| formula | system | functional | remark | PE gain (t = 8.71 fs) [eV] | PE gain (t = 17.71 fs) [eV] | PE gain (t = 26.71 fs) [eV] | PE gain (t = 37.21 fs) [eV] | PE gain (t = 49.21 fs) [eV] | PE gain (t = 62.71 fs) [eV] |
|---|---|---|---|---|---|---|---|---|---|
| rearranged form of bare monoclinic HfO2(001), then modified (added HCl: 0.9 per nm²) | recoil ejection of Cl from the surface, kick along the outward normal to the Cl atom, which has 2 Cl-Hf bonds to the surface and lies 0.86 Å below the highest atom, 1.06 nm² cell at 0 K, one trajectory after a recoil of 6.909 eV | r2SCAN molecular dynamics | the fragment may still share charge with the slab where its flight was stopped | 0.44 | 1.31 | 2.15 | 2.94 | 3.53 | 4.06 |